Q: What does transition-state theory with Eckart tunneling on PBE0-D3(BJ)//ωB97X-D3(BJ) give for the exchange reaction RuOF4(g) + BCl3(g) → RuOClF3(g) + BCl2F(g) (remark: not checked against measurements; part of the path wasn't followed, so the barrier may be higher)?
A: The log10 of the rate constant in cm³ molecule⁻¹ s⁻¹ (100 °C, high-pressure limit) is -18.8, the log10 of the rate constant in cm³ molecule⁻¹ s⁻¹ (200 °C, high-pressure limit) is -17.9, the log10 of the rate constant in cm³ molecule⁻¹ s⁻¹ (300 °C, high-pressure limit) is -17.2 and the log10 of the rate constant in cm³ molecule⁻¹ s⁻¹ (400 °C, high-pressure limit) is -16.8.

Task: estimate the LAK on r2SCAN geometries result for an O atom (bonded to 3 In; 3.39 Å from the defect) at an O vacancy holding one H (charge -1; as H on metal; the missing O was bonded to 4 In; nearest metals In at 2.0 Å, In at 2.0 Å, In at 2.5 Å, In at 2.5 Å and Zn at 3.4 Å) in a-In–Ga–Zn–O with cation ratio In:Ga:Zn = 10:1:1 (remark: such values missed their lab check; a learned potential made the glass; it may ionize in a larger cell; metals trap two of the electrons, and in HSE06 such forms are almost never as stable as charge +1).
Answer: quadrupole coupling C_Q of ¹⁷O 4.46 MHz

Q: What does r2SCAN on r2SCAN+rVV10 geometries give for a surface Si atom (bonded to 2 Si and 4 Ti, and to Ti of the adsorbate; 0.1 Å below the adsorbate-free surface's top heavy atom) beside reacted Ti(NEtMe)4 (split into C9H24N3Ti (on Si and Ti) and C3H8N (on Ti)) on bare C54-TiSi2(001) (coverage 0.64 per nm²) (remark: the thin slab distorts; the surface is metastable, as it has a lower form; other products may be lower)?
A: The Bader charge of Si (ground state) is -0.75 e and the Bader charge of Si (with the core hole, counting its charge) is -1.28 e.

Q: What does harmonic transition-state theory on rev-vdW-DF2 give for the reaction SiH2Br* → SiHBr* + H* on Sc/Si-terminated ScSi(010) (axes c < a < b) (remark: this method missed its lab check on barriers; a bond is so stretched that an adsorbate may be little more than its pieces; the saddle has no imaginary mode on a rigid slab)?
A: The log10 of the forward rate constant in s⁻¹ (200 °C) is 6.0, the log10 of the forward rate constant in s⁻¹ (300 °C) is 7.3 and the log10 of the forward rate constant in s⁻¹ (400 °C) is 8.2.

Q: What does LAK on r2SCAN geometries give for SiGe (F-43m) with Be on 1.56% of the Ge sites (3.7×10²⁰ cm⁻³) (ordered alloy, periodic array of neutral dopants, at the undoped r2SCAN lattice, no spin-orbit coupling) (remark: the same calculation in HSE06 missed its lab check)?
A: The optical effective mass (undoped host with as many holes in rigid bands) is 0.334 m_e and the unscreened plasma energy (undoped host with as many holes in rigid bands) is 1.74 eV.

Q: What does harmonic transition-state theory on RPBE//rev-vdW-DF2 give for the reaction H2* + Cl* → HCl* + H* on Si-terminated MnP-type RhSi(011) (axes b < a < c) precovered with 8.8 Cl per nm² (1.58 nm² cell)?
A: The log10 of the forward rate constant in s⁻¹ (200 °C, per site at unit coverages) is 7.2, the log10 of the forward rate constant in s⁻¹ (300 °C, per site at unit coverages) is 8.2, the log10 of the forward rate constant in s⁻¹ (400 °C, per site at unit coverages) is 8.9 and the log10 of the backward rate constant in s⁻¹ (300 °C, per site at unit coverages) is 7.3.

Task: estimate the hybrid DFT (HSE06) result for Na on Al's site in α-Al2O3 in R-3c (charge +1, spin 3/2, about C3 symmetry, nucleus: O with 3 Al at 1.86 to 1.96 Å and 1 Na at 2.12 Å, with the most spin, mean of 3 alike) (remark: the ground state is unsure).
Answer: isotropic ¹⁷O hyperfine coupling a -16.7 MHz, axial ¹⁷O hyperfine coupling b (A∥ = a + 2b) -33.6 MHz, quadrupole coupling eQVzz/h of ¹⁷O -10.4 MHz, field-gradient asymmetry η 0.22, net spin on the atom (in its Voronoi cell) 0.618 electrons and net s spin on the atom (in its PAW sphere) 0.011 electrons

Q: What does r2SCAN+rVV10//rev-vdW-DF2 give for atomic I adsorbed on Si-terminated CoSi2(111) precovered with 0.7 iPr-dad per nm² (1.49 nm² cell, iPr-dad: 1,4-diisopropyl-1,4-diazabutadiene) (remark: the same calculation in rev-vdW-DF2 missed its lab check on clean surfaces; the clean surface's cell may differ in width)?
A: The change in adsorption energy from the clean surface (positive if weaker) is -0.09 eV.

Task: estimate the hybrid DFT (HSE06) result for an O vacancy with added NH near the interface of amorphous Al2O3 on β-Ga2O3(-201) (1.1 Å into the amorphous Al2O3 from interface 1) (remark: one site in one model; a lower structure may be missing; the passivant doesn't stay bonded at the defect; includes a wider rearrangement of the stack; not checked against measurements).
Answer: binding energy (positive if bound) relative to a free NH radical (Fermi level at the VBM of β-Ga2O3) 6.76 eV

Q: What does ωB97M-V/SMD//B3LYP-D4 give for aqueous Si–N bond breaking in Si(NHSiH3)2(NH2)–NH2 (model cluster for silicon nitride) by the HO2⁻ ion without breaking its O–O bond (3 further explicit waters, etchant at 1 mol/L, associative path) (remark: this method missed its lab check; ωB97M-V's Si-N barriers are far below those from measured etch rates)?
A: The Gibbs energy barrier at 25 °C (largest rise from the reactants or any minimum reached first) is 37.1 kJ/mol, the log10 of the Eyring rate per bond in s⁻¹ (25 °C, 1 mol/L of etchant) is 6.3 and the log10 of the second-order Eyring rate constant per bond in L mol⁻¹ s⁻¹ (25 °C, dilute limit) is 6.3.

Task: estimate the r2SCAN-D4/SMD//B3LYP-D4 with no outer waters result for the aqueous equilibrium [Zn(C2H4NO2)2(H2O)2] + C2H4NO2⁻ ⇌ [Zn(C2H4NO2)3]⁻ + 2 H2O (ligand, in any protonation state: glycinate) (remark: the same calculation in ωB97M-V/SMD missed its lab check; the method's mean absolute error on like measurements is 10.1 log units).
Answer: log10 of the binding constant at 25 °C 8.3

Task: estimate the CCSD(T)//ωB97X-D3(BJ) result for the process MnI(CO)3(g) + e⁻ → Mn(CO)3(g) + I⁺(g) + 2e⁻ (remark: not checked against measurements; some of this molecule's thresholds have a large triples correction; includes a large, rough spin-orbit shift; a ground state's spin is unsure; spin-contaminated).
Answer: thermochemical threshold energy at 0 K 13.55 eV

Q: What does hybrid DFT (HSE06) give for a W substitutional on Al in wurtzite AlN in P6_3mc, #186 (charge 0, spin 3/2, about Cs symmetry, nucleus: Al with 4 N at 1.88 to 1.90 Å, 3.2 Å from the atom with the most spin) (remark: the ground state is unsure; the isotropic part lacks core polarization)?
A: The isotropic ²⁷Al hyperfine coupling a is 6.88 MHz and the axial ²⁷Al hyperfine coupling b (A∥ = a + 2b) is 0.45 MHz.

Task: estimate the HSE06 on r2SCAN geometries result for one impact of a neutral 25 eV Ar atom on β-Si3N4(0001) with 6.0 F and 6.0 NH per nm² (incident along the normal, on a line that passes 0.15 Å from H 0.7 Å above the top and 0.52 Å from N 0.2 Å below the top, slab at 0 K, at the moment of the greatest force on the projectile) (remark: not checked against measurements; one trajectory, not a mean).
Answer: potential energy (relative to the slab at rest and the projectile far away) 11.79 eV

Task: estimate the PBEsol with a finer k-mesh on r2SCAN+rVV10 geometries result for a shorted capacitor of polar (Pca21) ZrO2 (111) between Ru(0001) electrodes (6 cation planes thick, hcp Ru strained to fit the film, abrupt single-domain model, polarization counted from cubic fluorite, with 1/2 O removed for each outermost cation at its top interface, polarized toward the top interface) (remark: the same calculation in HSE06 missed its lab check).
Answer: electron barrier (interface that the polarization points away from) 1.32 eV, electron barrier (interface that the polarization points toward) 1.20 eV, hole barrier (interface that the polarization points away from) 2.50 eV and hole barrier (interface that the polarization points toward) 2.62 eV

Q: What does r2SCAN-D4//ωB97X-D3(BJ) give for the product complex for the gas-phase protonolysis reaction Ta(CH3O)3(OH)2 + H2O → Ta(CH3O)2(OH)3 + CH3OH (singlet) (remark: not checked against measurements)?
A: The enthalpy at 298 K relative to the separated reactants is -39.7 kJ/mol.

Q: What does PBEsol on rescaled r2SCAN geometries give for He trapped at a vacancy of N in ZrN in Fm-3m (remark: not checked against measurements)?
A: The log10 of the vacancies per host atom needed to trap half of the He (100 °C) is -13.8, the log10 of the vacancies per host atom needed to trap half of the He (400 °C) is -8.2 and the log10 of the vacancies per host atom needed to trap half of the He (800 °C) is -5.6.

Task: estimate the DFT (r2SCAN) result for an O atom (bonded to 3 In; to 4 In without the defect; 3.11 Å from the defect) at interstitial H (charge -1; as a hydroxyl; nearest metals Zn at 2.5 Å, In at 2.7 Å, In at 2.9 Å, In at 2.9 Å and In at 3.1 Å) in a-InZnO (In:Zn = 5:1) (remark: such values missed their lab check; a learned potential made the glass; it may ionize in a larger cell; metals trap two of the electrons, and in HSE06 such forms are almost never as stable as charge +1; includes a lasting rearrangement of the glass).
Answer: quadrupole coupling C_Q of ¹⁷O 3.27 MHz and field-gradient asymmetry η 0.19

Q: What does rev-vdW-DF2//r2SCAN+rVV10 give for the reaction AlMe3 → AlMe2* + Me* (dissociative adsorption) on pristine Ti(0001) surface (1.19 nm² cell) (remark: not checked against measurements; its electronic state is in doubt; other bonds change too; r2SCAN+rVV10's magnetism here may be an artefact)?
A: The reaction energy (from the separated reactants to the product) is -3.53 eV.

Task: estimate the CCSD(T)//ωB97X-D3(BJ) result for the gas-phase dissociation CoCl2(SMe2) → CoCl2 + Me2S (remark: not checked against measurements).
Answer: bond dissociation energy at 0 K 1.00 eV

Task: estimate the hybrid DFT (HSE06) result for an O vacancy plus H close to the interface between Al2SiO5 and the (0001) face of GaN (1.1 Å into the amorphous Al2SiO5 from interface 2, the N face, (000-1), of GaN against Al2SiO5) (remark: one site in one model; the passivant doesn't stay bonded at the defect; its depth differs with its charge).
Answer: net spin moment (charge state +3) 0.00 μB, length of the H atom's shortest bond, to N (charge state +3) 1.016 Å and intrinsic atomic orbital (IAO) charge of the H atom (charge state +3) 0.30 e

Q: What does transition-state theory on r2SCAN+rVV10 give for one H2 molecule in Si-rich hydrogenated amorphous silicon nitride (a-SiN:H, 13 at.% H, Si52N56H16 supercell) (at one cell's bottleneck, centred 1.35 Å from the nearest atom of the undisturbed glass, closest contact H to H 1.55 Å) (remark: not checked against measurements; the glass is a bond-switching model; what the saddle joins is unconfirmed; a lower path may be missing; the top is approximate, as no saddle converged; uncertain by an order of magnitude or more; a real film may be far more permeable)?
A: The log10 of the permeability in mol/(m s Pa) (that cell's, dilute gas, 25 °C) is -51.9, the log10 of the permeability in mol/(m s Pa) (that cell's, dilute gas, 200 °C) is -37.8 and the log10 of the permeability in mol/(m s Pa) (that cell's, dilute gas, 400 °C) is -30.6.

Task: estimate the r2SCAN+rVV10//rev-vdW-DF2 result for AlH(CH3)2I* + Cu* → Al(CH3)2I* + CuH* on θ-CuAl2(101) with mixed Al/Cu termination (remark: the same calculation in rev-vdW-DF2 missed its lab check; a bond is so stretched that an adsorbate may be little more than its pieces; further bonds break past the saddle).
Answer: activation barrier from the separately adsorbed reactants 0.49 eV

Task: estimate the r2SCAN+rVV10 result for one triplet O2 molecule in a-GeO2 (at one cell's lowest site, centred 3.22 Å from the nearest atom of the undisturbed glass, closest contact O to O 3.14 Å, at rest) (remark: a learned potential made the glass; the search can miss sites where the gas takes an electron or reacts).
Answer: harmonic wavenumber of the guest with the glass held still (highest mode) 1640 cm-1, harmonic wavenumber of the guest with the glass held still (2nd highest mode) 80 cm-1, harmonic wavenumber of the guest with the glass held still (3rd highest mode) 60 cm-1, harmonic wavenumber of the guest with the glass held still (4th highest mode) 50 cm-1, harmonic wavenumber of the guest with the glass held still (5th highest mode) 40 cm-1 and harmonic wavenumber of the guest with the glass held still (6th highest mode) 30 cm-1

Task: estimate the PBEsol ΔSCF on r2SCAN+rVV10 geometries result for a surface Ti atom (bonded to 5 N and H; 0.1 Å below the adsorbate-free surface's top heavy atom; one of 3 alike) beside the adsorbed product of the step SiH3(NSi2H6) → SiH3* + NSi2H6* on bare (100) face of TiN (coverage 0.86 per nm²) (remark: its lab check passed, but had no case like this; the program warned about the relaxation's electronic state; the product may have lower forms).
Answer: core-level Ti 2p3/2 binding-energy shift (relative to the substrate's own line) 0.01 eV

Q: What does DFT (r2SCAN) give for an O atom (bonded to 3 Ga; 3.70 Å from the defect) at interstitial H (charge -1; as a hydroxyl; nearest metals Ga at 2.4 Å, Zn at 2.5 Å, Zn at 2.5 Å, Ga at 2.6 Å and Ga at 2.7 Å) in a-GaZnO (Ga:Zn = 5:1) (remark: such values missed their lab check; a learned potential made the glass; metals trap two of the electrons; includes a lasting rearrangement of the glass)?
A: The quadrupole coupling C_Q of ¹⁷O is 5.25 MHz and the field-gradient asymmetry η is 0.55.

Task: estimate the DFT (r2SCAN) result for an O atom (bonded to 2 Ga and 2 Zn; 3.02 Å from the defect) at interstitial H (charge -1; as a hydroxyl; nearest metals Zn at 2.4 Å, Ga at 2.5 Å, In at 2.6 Å, Zn at 2.7 Å and Zn at 2.7 Å) in a-In–Ga–Zn–O with cation ratio In:Ga:Zn = 1:4:1 (remark: not checked against measurements; a learned potential made the glass; it may ionize in a larger cell; metals trap two of the electrons, and in HSE06 such forms are almost never as stable as charge +1; without the cell's charged background, about 0.2 eV higher per unit of positive charge; with the core hole its sign may differ).
Answer: initial-state O 1s binding-energy shift (relative to its element's mean in the defect-free film) 0.19 eV and initial-state O 1s binding-energy shift (relative to the same atom without the defect) -0.16 eV

Task: estimate the r2SCAN ΔSCF on r2SCAN+rVV10 geometries result for a surface Ni atom (bonded to 6 Si, and to Ti of the adsorbate; 1.5 Å below the adsorbate-free surface's top heavy atom; one of 2 alike) beside intact adsorbed TiI4 on bare Pnma-NiSi(010) (shortest cell edge along b) (coverage 0.89 per nm²) (remark: its lab check passed, but had no case like this; the thin slab distorts; the surface is metastable, as it has a lower form; partly dissociated, with a bond stretched by over 18%; its calibration, in a metal, may not carry over; at best metastable, as a reacted form is lower).
Answer: core-level Ni 2p3/2 binding energy (from the Fermi level, calibrated to one measured line) 853.31 eV

Task: estimate the HSE06 ΔSCF on r2SCAN+rVV10 geometries result for a Cl atom (bonded to 2 Hf of the surface) of reacted SOCl2 (split into ClOS (on Hf and O) and Cl (on Hf)) on bare, unpassivated (-111) surface of the monoclinic polymorph of HfO2 (coverage 0.76 per nm²) (remark: its lab check passed, but had no case like this; other products may be lower).
Answer: core-level Cl 2p3/2 binding energy (from the vacuum level of the adsorbate-free surface, calibrated to one measured line) 203.58 eV

Q: What does DFT (r2SCAN) give for a free-standing 0.77 nm diameter [001] nanowire of Pt2Si in I4/mmm (18 atoms per repeat, as Pt12Si6) (remark: magnetic here, unlike the bulk, perhaps spuriously; another spin state competes)?
A: The largest atomic magnetic moment is 0.06 μB, the lowest atomic magnetic moment (negative if opposed to the largest) is 0.00 μB and the net sum of the atomic magnetic moments (per 18-atom cell) is 0.42 μB.

Task: estimate the r2SCAN with half a core hole result for an O atom (neighbours In at 2.10 Å (which has 6 O), Zn at 2.11 Å (4 O), In at 2.13 Å (6 O), In at 2.15 Å (5 O)) in amorphous In-Ga-Zn oxide (In:Ga:Zn = 2:1:1) (defect-free, quenched sample 7, 1 eV broadening, energy scale calibrated to ZnO's measured peak) (remark: such values missed their lab check; a learned potential made the glass).
Answer: onset of the O K-edge absorption (where the cross-section reaches 0.25 Mb) 531.36 eV, centroid of the O K-edge absorption (over 528 to 548 eV) 538.65 eV, peak energy of the O K-edge absorption (1st of 2 peaks) 534.2 eV and peak energy of the O K-edge absorption (2nd of 2 peaks) 538.3 eV

Task: estimate the r2SCAN-D4/SMD//B3LYP-D4 result for Si–O bond cleavage in SiF3-OSiH3 (a cluster model of SiO2) by F⁻ in aqueous solution (1 further explicit water, etchant at 1 mol/L, an alternative to the lowest path found, associative path) (remark: this method missed its lab check; rough, as a constrained structure stands in for a saddle; with so few waters the barrier may be far off).
Answer: Gibbs energy barrier at 25 °C (largest rise from the reactants or any minimum reached first) 77.5 kJ/mol